DFT results

AlIr in Pm-3m, Al excess of 0.2 at.% | PBEsol + transition-state theory with r2SCAN vibrations (remark: the same calculation in r2SCAN missed its lab check on diffusion in compounds; pairs of vacancies form at almost no cost in this crystal; a lower path may exist) | Arrhenius activation energy of the Ir net-transport diffusion coefficient (not the tracer one) at 300 °C 3.34 eV | lg D of Ir at 100 °C, mass-transport diffusivity rather than tracer diffusivity, D in cm² s⁻¹ -48.0 | lg D of Ir at 300 °C, mass-transport diffusivity rather than tracer diffusivity, D in cm² s⁻¹ -32.3 | lg D of Ir at 400 °C, mass-transport diffusivity rather than tracer diffusivity, D in cm² s⁻¹ -27.9 | pre-exponential factor of the net-transport (not tracer) diffusion coefficient of Ir 0.001 cm²/s